CCaGe2Mo2 (#123), B_C, 1 of 4 replaced / BEEF-vdW / density of states within about 0.4 eV of the Fermi energy 0.481 states/eV per atom
Ga5AlN3As3 (P3m1) / LAK / density of states within about 0.4 eV of the Fermi energy 0.065 states/eV per atom
CaGa6Pt4 (#187), Hg_Ga (5-fold site), 1 of 18 replaced / OFR2 / density of states within about 0.4 eV of the Fermi energy 0.371 states/eV per atom
CoSiTi (#129), V_Co^×, periodic cell with 24 atoms / HSE06 / density of states within about 0.4 eV of the Fermi energy 0.443 states/eV per atom
ZrNbV2Ge2 (P4mm) / PBEsol / density of states within about 0.4 eV of the Fermi energy 0.518 states/eV per atom
La2MgPd2 (#127), V_La^×, periodic cell with 30 atoms / r2SCAN / density of states within about 0.4 eV of the Fermi energy 0.641 states/eV per atom
AuCu6Sn5 (#187), V_Cu^× (site 3 of 3), periodic cell with 36 atoms / r2SCAN+SOC / density of states within about 0.4 eV of the Fermi energy 0.352 states/eV per atom
Ga2Ru2Sc (#127), Sn_Ga, 1 of 12 replaced / HSE06 / density of states within about 0.4 eV of the Fermi energy 0.309 states/eV per atom
Fe2PdAl2B2 (Cmmm), neutral Fe-on-Al antisite, 35-atom cell / PBEsol / density of states within about 0.4 eV of the Fermi energy 0.516 states/eV per atom / electron spin polarization in an energy window around EF -13.85 % / M_tot per cell 13.11 μB / max. atomic spin moment ms 2.530 μB
Cu2GaLaSn (#129) / r2SCAN+SOC / density of states within about 0.4 eV of the Fermi energy 0.416 states/eV per atom
HfNi5RuZn (#38) / r2SCAN / density of states within about 0.4 eV of the Fermi energy 1.000 states/eV per atom / GH 51.18 GPa / aggregate Young's modulus Y (VRH) 141.5 GPa / mixing energy relative to HfNi6Zn and HfRu6Zn in the P-6m2 structure 26.61 meV per atom / VRH Poisson's ratio 0.382 / longitudinal sound speed in the polycrystalline material 5.006 km/s
Sr2Cu3O5 (Cmmm), N substituting for O (site 2 of 3), 1 in 20 / PBEsol / density of states within about 0.4 eV of the Fermi energy 0.321 states/eV per atom